epitaxial Cu strained to the in-plane lattice of W(110) | r²SCAN+rVV10 (remark: this method missed its lab check on wetting) | energy per atom to add ML 1, referenced to strain-free bulk metal (negative if wetting) -0.25 eV | formation energy per atom of monolayer 2 relative to the unstrained bulk metal 0.09 eV | formation energy per atom of monolayer 3 relative to the unstrained bulk metal 0.22 eV | excess surface energy of the monolayer-covered substrate over the bare substrate, bulk-metal reference -0.58 J/m2 | E<sub>b</sub> per atom at 1 ML vs. free atoms (positive = bound) 4.39 eV | first-monolayer subsurface energy relative to the surface overlayer, per atom (negative if burial is favoured) 1.42 eV